Formula  Space group  Case  Method  Remark  Result  experiment
tetragonal Bi1 O2 Y2  I4/mmm  -  DFT-r2SCAN  -  a 3.869 Å; c lattice constant 13.49 Å; ρ 6.888 g/cm^3; avg. NN distance rNN 2.491 Å  a = 3.873, c = 13.247 Å (powder)
monoclinic ordered Cs0.2K0.8H  C2/m  -1.5% biaxial strain in the (001) plane  DFT-r2SCAN  -  a 13.42 Å; b 4.029 Å; c lattice constant 10.18 Å; ρ 2.032 g/cm^3; avg. NN distance rNN 2.785 Å; smallest first-neighbour distance of cesium 3.049 Å  -
hexagonal Se1 Te2  P63mc  at 3 GPa  r2SCAN+D3(BJ)  -  a 3.997 Å; c lattice constant 12.15 Å; ρ 6.604 g/cm^3; avg. NN distance rNN 2.880 Å; smallest first-neighbour distance of selenium 2.830 Å; longest center-to-vertex distance in the Se coordination polyhedron 2.830 Å  -
trigonal ordered W0.5Mo0.5S1.75Se0.25  P3m1  -0.75% biaxial strain in the (0001) plane  r2SCAN+D3(BJ)  -  a 3.159 Å; c lattice constant 25.00 Å; ρ 6.630 g/cm^3; avg. NN distance rNN 2.408 Å; smallest first-neighbour distance of molybdenum 2.390 Å; longest center-to-vertex distance in the Mo coordination polyhedron 2.505 Å  -
tetragonal Au1 Cs2 H5  I4mm  -  DFT-r2SCAN  -  a 6.278 Å; c lattice constant 9.412 Å; ρ 4.188 g/cm^3; avg. NN distance rNN 2.053 Å  -
tetragonal Ge1 Mn2 Ni1  P4/mmm  -  DFT-r2SCAN  -  a 3.797 Å; c lattice constant 3.691 Å; ρ 7.527 g/cm^3; avg. NN distance rNN 2.648 Å; average distance between Mn and its 12 nearest neighbours 2.660 Å  -
hexagonal lead telluride  P63/mmc  +1.6% uniaxial strain along [11-20]  DFT-HSE06  -  a 4.532 Å; c lattice constant 7.879 Å; ρ 7.853 g/cm^3; avg. NN distance rNN 3.281 Å; smallest first-neighbour distance of tellurium 3.281 Å; longest center-to-vertex distance in the Te coordination polyhedron 3.288 Å  unstrained PbTe (Fm-3m): density 8.16 g/cm³ (300 K)
TiSn2Se6  C2/m  -  r2SCAN+rVV10  -  a 13.88 Å; b 3.741 Å; c lattice constant 9.078 Å; ρ 5.553 g/cm^3; avg. NN distance rNN 2.636 Å; lattice parameter β (conventional cell) 105.7 deg  -
4H-silicon carbide  -  -0.5% biaxial strain in the (11-20) plane  DFT-r2SCAN  -  a 3.066 Å; c lattice constant 10.02 Å; ρ 3.252 g/cm^3; avg. NN distance rNN 1.877 Å; smallest first-neighbour distance of silicon 1.876 Å; longest center-to-vertex distance in the Si coordination polyhedron 1.886 Å  unstrained SiC (4-layer polytype, P63mc): density 3.2 g/cm³ (ceramic, sintered, mixed 4H/6H, powder with 1.69 wt% O); unstrained SiC (4H, P63mc): a = 3.081, c = 10.085 Å
MgHg2Zn3S6  Cm  -  DFT-r2SCAN  -  a 20.62 Å; b 3.938 Å; c lattice constant 6.512 Å; ρ 5.111 g/cm^3; avg. NN distance rNN 2.378 Å; lattice parameter β (conventional cell) 90.05 deg  -
rhombohedral F6 Fe1 V1  R-3  +2% biaxial strain in the (0001) plane  DFT-PBEsol  -  a 5.453 Å; ρ 3.234 g/cm^3; avg. NN distance rNN 1.883 Å; smallest first-neighbour distance of fluorine 1.870 Å; longest center-to-vertex distance in the F coordination polyhedron 1.971 Å  -
monoclinic ordered Y2Hf0.5Zr0.5Zn3  C2/m  -  DFT-r2SCAN  -  a 14.75 Å; b 4.900 Å; c lattice constant 8.498 Å; ρ 6.730 g/cm^3; avg. NN distance rNN 2.945 Å; lattice parameter β (conventional cell) 125.2 deg  -
ilmenite-type nickel(II) titanate  -  -1.5% uniaxial strain along [0001]  DFT-HSE06  not the ground state  a 5.040 Å; c lattice constant 13.58 Å; ρ 5.155 g/cm^3; avg. NN distance rNN 1.896 Å; smallest first-neighbour distance of titanium 1.859 Å; longest center-to-vertex distance in the Ti coordination polyhedron 2.082 Å  unstrained NiTiO3 (E2_2, R-3): a = 5.05, c = 13.85 Å; unstrained NiTiO3 (hexagonal, R-3): density 5 g/cm³ (298 K)
orthorhombic La1 N1 Ni2 P1  Cmcm  -  DFT-r2SCAN  -  a 3.639 Å; b 11.18 Å; c lattice constant 6.744 Å; ρ 7.294 g/cm^3; avg. NN distance rNN 2.171 Å  -
orthorhombic ordered Si0.5Ge0.5  Pmm2  -  DFT-r2SCAN  -  a 3.926 Å; b 7.849 Å; c lattice constant 5.540 Å; ρ 3.919 g/cm^3; avg. NN distance rNN 2.382 Å  -
BeCdSe2  Cm  at 0.5 GPa  DFT-r2SCAN  -  a 13.03 Å; b 3.902 Å; c lattice constant 7.045 Å; ρ 5.239 g/cm^3; avg. NN distance rNN 2.336 Å; smallest first-neighbour distance of cadmium 2.619 Å  -